[r2SCAN] Cu3GaS4 (I-42m): bulk modulus = 88 GPa